Computed values

initially bare Si(100), with buckled dimers (p(2×2)), then modified (added F: 13.5 per nm²), recoil ejection of F from the surface, kick along the outward normal to the F atom, which has 1 F-Si bond to the surface and is outermost, 1.18 nm² cell at 0 K by r2SCAN molecular dynamics (remark: not checked against measurements) => outward kinetic energy of escaped fluorine (estimated, 7.563 eV recoil) 0.21 eV, outward kinetic energy of escaped fluorine (estimated, 8.364 eV recoil) 1.29 eV
Si0.5Ge0.5(100)-(2×1), with one H on each dimer atom, then modified (H replaced by F: 1.6 per nm²), recoil ejection of F from the surface, 1.22 nm² slab at 0 K, outermost F launched along the outward normal, 1 bond to substrate Si by r2SCAN molecular dynamics (remark: not checked against measurements) => outward kinetic energy of escaped fluorine (estimated, 6.783 eV recoil) 0.17 eV, outward kinetic energy of escaped fluorine (estimated, 8.493 eV recoil) 2.15 eV
F-modified TiN(100) (2.8 F nm⁻² added to the bare surface), recoil ejection of F from the surface, 0.71 nm² slab at 0 K, outermost F launched along the outward normal, 1 bond to substrate Ti by r2SCAN molecular dynamics (remark: not checked against measurements; the fragment may still share charge with the slab where its flight was stopped) => outward kinetic energy of escaped fluorine (estimated, 6.479 eV recoil) 0.28 eV